Formula, System, Theory, Remark, Result
clean α-Al2O3(0001), "surface Al atom (bonded to 5 O; 1.6 Å below the adsorbate-free surface's top heavy atom) beside reacted MoF6 (split into F4Mo (on Al and O) and 2 × F (on Al)), adsorbed at an areal density of 0.73/nm²", PBEsol ΔSCF on r2SCAN+rVV10 geometries, "its lab check passed, but had no case like this; its calibration, in a metal, may not carry over; other products may be lower", "Al 2p3/2 binding energy (referenced to the vacuum level of the adsorbate-free surface, calibrated to one measured line) 79.22 eV"
bare RuAl(110), "surface Al atom (bonded to 6 Ru and 3 Al, and to N and C of the adsorbate; 0.3 Å below the adsorbate-free surface's top heavy atom) beside intact adsorbed pyridine, coverage 1.00 per nm²", RPBE ΔSCF on r2SCAN+rVV10 geometries, "its lab check passed, but had no case like this; its calibration, in a metal, may not carry over", "E_B(Al 2p3/2) (E_F = 0, calibrated to one experimental line) 72.21 eV"
bare NiAl (110) substrate, "surface Al atom (bonded to 6 Ni and 2 Al, and to O of the adsorbate; 0.2 Å above the adsorbate-free surface's top heavy atom) beside intact adsorbed iPrOH, adsorbed at an areal density of 1.08/nm²", PBEsol ΔSCF on r2SCAN+rVV10 geometries, "its lab check passed, but had no case like this; its calibration, in a metal, may not carry over", "E_B(Al 2p3/2) (E_F = 0, calibrated to one experimental line) 72.86 eV"
"AlN(10-10), with one F on each top Al and one H on each top N", surface Al atom (bonded to F and 3 N; 1.6 Å below the surface's top heavy atom; one of 6 alike), HSE06 ΔSCF on r2SCAN+rVV10 geometries, "its lab check passed, but had no case like this; its calibration, in a metal, may not carry over", "E_B(Al 2p3/2) (E_vac = 0, calibrated to one experimental line) 80.33 eV"
bare Al(111) surface, "surface Al atom (bonded to 9 Al, and to B of the adsorbate; 0.2 Å above the adsorbate-free surface's top heavy atom) beside intact adsorbed BCl3, adsorbed at an areal density of 0.91/nm²", RPBE ΔSCF on r2SCAN+rVV10 geometries, "its lab check passed, but had no case like this", "E_B(Al 2p3/2) (E_F = 0, calibrated to one experimental line) 72.46 eV; Al 2p3/2 core-level shift with respect to the substrate line -0.19 eV"